DFT results

CuFeO3 (R-3) was studied in spin-polarised G0W0@r2SCAN (with PBEsol+U's spin-orbit coupling added), where its conduction band edge spin splitting (r2SCAN+G0W0 with SOC) equals 0.69 eV, its fundamental gap from one-shot GW on top of r2SCAN with SOC included equals 0.87 eV and its energy of the lowest unoccupied d level above the conduction band minimum (G0W0 on r2SCAN, with SOC) equals 0.00 eV.